Q: What does r²SCAN give for a Ga atom (bonded to 4 O at 1.84 to 1.87 Å) in a-GaZnO (Ga:Zn = 2:1) (pristine, quenched model 8) (remark: such values missed their lab check; a learned potential made the glass)?
A: The quadrupole coupling C_Q of ⁷¹Ga is 14.0 MHz and the field-gradient asymmetry η is 0.48.

Task: estimate the HSE result for the complex formed by carbon at the nitrogen position and beryllium at the boron position in c-BN (S = 1/2 center, net charge -1, symmetry ~C3v).
Answer: net spin on all the B atoms 0.04 electrons, net spin on all the Be atoms 0.15 electrons, net spin on all the C atoms 0.56 electrons and net spin on all the N atoms 0.25 electrons

Q: What does RPBE give for Si segregated at the Σ5 (310)[001] symmetric tilt grain boundary in bcc Ta (one impurity atom per 1.04 nm²) (remark: only its sign in r2SCAN was checked against measurements; the cut leaves faces that lie above the crystal's plain ones)?
A: The Rice-Wang change in the work of separation per solute atom (negative if embrittling) (solute at its most stable site on either fracture surface) is -0.63 eV.

Q: What does r2SCAN+rVV10 give for one Sc atom on a free-standing GaS monolayer missing one S atom from its upper face (remark: this method missed its lab check; a lower state that displaces an atom of the sheet isn't counted)?
A: The binding energy (at its deepest site, against the free atom, positive if bound) is 3.82 eV, the energy relative to bulk Sc (at its deepest site) is 0.37 eV and the energy relative to an adatom on the pristine sheet (at its deepest site) is -2.58 eV.